At the PBEsol level, the (21$\bar{3}$2) TB in WC-type TaN (remark: not checked against measurements; the cut leaves faces that lie above the crystal's plain ones) shows a work of separation, W$_{sep}$ of 4.05 J m⁻².
At the PBEsol level, the fcc Rh(111)/B/fcc Rh(111) junction with 12.4 B atoms per nm² (listed from the bottom up, close-packed rows parallel, the two leads twinned) (remark: the same calculation in r2SCAN missed its lab check; an idealized interface) shows a work of separation along the weakest cleavage plane of 4.45 J m⁻².
At the RPBE level, the Σ37 (610)[001] symmetric tilt grain boundary in rock-salt TiN (remark: not checked against measurements; the work of separation may be too high; may not be converged) shows a work of separation, W$_{sep}$ of 0.89 J m⁻².
According to r2SCAN, the Σ27 (552)[1-10] symmetric tilt grain boundary in CsCl-type NiAl (remark: not checked against measurements; the cut leaves faces that lie above the crystal's plain ones) has a work of separation, W$_{sep}$ of 2.92 J m⁻².